DFT results

isolated neutral P–Ti atom pair, classical trajectories on the repulsive branch of the lowest potential curve found, at the stated c.m. energy
functional: scalar-relativistic r²SCAN
remark: not checked against measurements
momentum-transfer cross section at 100 eV: 3.16 Å²
momentum-transfer cross section at 300 eV: 1.88 Å²
momentum-transfer cross section at 1000 eV: 0.849 Å²
momentum-transfer cross section at 3000 eV: 0.375 Å²

isolated neutral P–Tc atom pair, classical trajectories on the repulsive branch of the lowest potential curve found, at the stated c.m. energy
functional: scalar-relativistic LDA
remark: not checked against measurements
momentum-transfer cross section at 100 eV: 3.63 Å²
momentum-transfer cross section at 300 eV: 2.27 Å²
momentum-transfer cross section at 1000 eV: 1.15 Å²
momentum-transfer cross section at 3000 eV: 0.552 Å²

isolated neutral Sb–Au atom pair, classical trajectories on the repulsive branch of the lowest potential curve found, at the stated c.m. energy
functional: scalar-relativistic MP2
remark: not checked against measurements
momentum-transfer cross section at 100 eV: 5.76 Å²
momentum-transfer cross section at 300 eV: 3.86 Å²

isolated neutral Mg–Sr atom pair, classical trajectories on the repulsive branch of the lowest potential curve found, at the stated c.m. energy
functional: scalar-relativistic MP2
remark: not checked against measurements; less sure, as one determinant describes the pair poorly
momentum-transfer cross section at 100 eV: 3.83 Å²
momentum-transfer cross section at 300 eV: 2.03 Å²
momentum-transfer cross section at 1000 eV: 0.983 Å²
momentum-transfer cross section at 3000 eV: 0.449 Å²